compound; system; method; remark; standard deviation of per-atom O 1s binding-energy shifts in the initial-state approximation [eV]; initial-state min(EB) − ⟨EB⟩ for O 1s [eV]; highest initial-state O 1s core-level shift (CLS) with respect to the atoms' mean binding energy [eV]
amorphous oxide with a metal composition of In:Ga:Zn = 2:1:3; 90 O atoms, defect-free, quenched sample 4; r2SCAN; "not checked against measurements; a learned potential made the glass"; 0.36; -0.78; 0.77